Within DFT-LDA, Ca4MnO5 (space group C2/m) is found to have a TD-DFT reflectivity R at λ = 58.4 nm of 2.3 %, a TD-DFT reflectivity R at λ = 30.4 nm of 2.68 %, a TDDFT absorption depth at 58.4 nm of 15.8 nm and a TDDFT absorption depth at 30.4 nm of 14.8 nm.